With r2SCAN+D3(BJ), we obtain for neutral Hf_Nb in NbHfTe4 (P-3m1) (periodic cell with 24 atoms) a density of electronic states g(E) within roughly 0.4 eV on either side of the Fermi level of 0.430 states/eV per atom.
Calculations on Ir_Cr in Cr2Ti (Fd-3m) (1 of 16 replaced) with MS-B86bl yield a density of electronic states g(E) within roughly 0.4 eV on either side of the Fermi level of 0.666 states/eV per atom.